First-principles data

r2SCAN+SOC gives ZrTiNbSb (space group I4/mmm) a mean density of states in a window of roughly ±0.4 eV centred on E_F of 0.711 states/eV per atom and an enthalpy of mixing ΔH_mix from the P4/mmm end members Ti2NbSb and Zr2NbSb of 35.63 meV atom⁻¹. hybrid DFT (HSE06) gives the (100) surface of BaZnAl3 (space group I-4m2) (13.4 Å film) a vacuum work function of 3.52 eV. DFT (r2SCAN) predicts that the (100) facet of Ir3Co (space group Imm2) (4.0 Å thick film) (remark: doubtful) has a vacuum work function of 4.81 eV. PBEsol+DMFT gives the (100) surface of PdCo2Ge2 (space group P4/mbm) (6.8 Å film) a max. long-lived d moment (PM state) of 1.077 Bohr magnetons, a largest instantaneous d-electron local moment of 1.660 Bohr magnetons and a quasi-particle mass in units of the bare band mass of 2.853. PET-OMat-S (machine-learned potential) predicts that the (111) facet of NbW (space group Fd-3m) (14.8 Å thick film) has an E_surf of 2.68 J/m^2. DFT (r2SCAN) gives Ti8C4O3 (space group C2/m) a lattice constant a of 8.568 Å, a b-axis lattice constant of 8.602 Å and a c-axis lattice parameter of 6.043 Å. r2SCAN+SOC gives Hf3WC4 (space group C2/m) a mean density of states in a window of roughly ±0.4 eV centred on E_F of 0.203 states/eV per atom. DFT (r2SCAN) gives the (10-10) facet of Nb4V2Mo3 (space group P-3m1) (15.5 Å thick film) a vacuum work function of 3.89 eV. DFT (r2SCAN) predicts that La3YBi2Sb2 (space group Cmmm) has an average bond length from Bi to its 6 closest atoms of 3.263 Å. hybrid DFT (HSE06) gives C substituting for O in Sc6Al2O (space group Fm-3m) (1 in 4) (remark: doubtful: it includes the strain energy of another functional's geometry) a substitutional energy of 3.76 eV. DFT (PBEsol) predicts that the neutral Vac_B defect (site 2 of 2) in Ca4LuB3O10 (space group Cm) (36-site supercell) has a net spin magnetisation per cell of 1 Bohr magnetons and a highest spin moment of any atom of 0.330 Bohr magnetons. DFT (LDA) gives the Sb_Te defect in Sn2S3Te (space group P3m1) (on 1 of 4 sublattice sites) a substitutional energy of 0.43 eV. hybrid DFT (HSE06) predicts that the neutral Vac_Ge defect in CuGePSe (space group R3m) (28-site supercell) has a mean density of states in a window of roughly ±0.4 eV centred on E_F of 0.319 states/eV per atom. DFT (PBEsol) predicts that the Bi_Sn defect in SnGeSi4 (space group I-4m2) (on 1 of 5 sublattice sites) has a calculated E_LUMO − E_HOMO of 0.000 eV and a calculated largest gap near E_F of 0.252 eV. r2SCAN+SOC gives the (11-20) facet of PtB (space group P-3m1) (4.6 Å thick film) a vacuum work function of 5.23 eV. HISS gives the (010) surface of Y2Hf2N3 (space group C2/m) (5.0 Å film) a mean density of states in a window of roughly ±0.2 eV centred on E_F of 0.552 states/eV per atom. hybrid DFT (HSE06) predicts that a neutral H interstitial in La2Pt4AuSn3 (space group P-4m2) (30-atom cell) has a mean density of states in a window of roughly ±0.4 eV centred on E_F of 0.462 states/eV per atom. r2SCAN+D3(BJ) predicts that the (100) facet of MgCdZn2O4 (space group I-4m2) (6.6 Å thick film) has a calculated smallest direct gap of 1.956 eV. hybrid DFT (HSE06) predicts that the (100) facet of NiCu2Si (space group I-4m2) (5.4 Å thick film) has a calculated VBM–CBM gap of 0.00 eV. DFT (PBEsol) gives InHfZr4N4 (space group Cm) an E_form of -1.02 eV/atom. DFT (r2SCAN) predicts that Ag substituting for Pd (site 4 of 4) in YPd9In2 (space group P4/mmm) (1 in 18) has a substitutional energy of 0.23 eV. DFT (r2SCAN) predicts that Mg2CdHgTe4 (space group P3m1) has a conduction-band effective mass of 0.11 m_0. r2SCAN+D3(BJ)+SOC predicts that Bi2Sb2S3Se3 (space group Pmc21) has a calculated smallest direct gap of 0.931 eV. DFT (r2SCAN) gives Sr6Te4SSe (space group C2/m) a hole eff. mass (directional harmonic avg.) of 0.420 m_0 and an enthalpy of mixing ΔH_mix from the C2/m end members Sr6S5Se and Sr6Te5Se of 24.46 meV atom⁻¹.